Simulation summary

| compound | space group | case | theory | result |
|---|---|---|---|---|
| Ag2BiSb | Pmma | (1+1) SL | mBEEF | D(E) averaged from about 0.4 eV below to about 0.4 eV above E_F 0.417 states/eV per atom |
| cubic SrF2 | Fm-3m | - | r2SCAN | calculated band gap 7.60 eV |
| Hf2ZrTiSi4 | Pm | - | PBEsol | volume per atom 16.3 A^3/atom |
| ordered Ba0.5Sr0.5Ni3 | R-3m | (2+2) SL | r2SCAN | net magnetization 0.18 Bohr magnetons per atom |